DFT results

Calculations on the reaction Ru(CH2CHCH2)2(cod)* + H* → Ru(CH2CHCH2)(cod)* + CH3CHCH2* on Ru(0001) (cod: 1,5-cyclooctadiene) with r2SCAN+rVV10//rev-vdW-DF2 (remark: the same calculation in rev-vdW-DF2 missed its lab check) yield an E_act vs. separately adsorbed reactants of 1.32 eV. With rev-vdW-DF2, we obtain for the adsorbate reaction HI* + O* ⟶ OH* + I* on the (321) surface of molybdenum (remark: this method missed its lab check) an E_act vs. separately adsorbed reactants of 0.04 eV.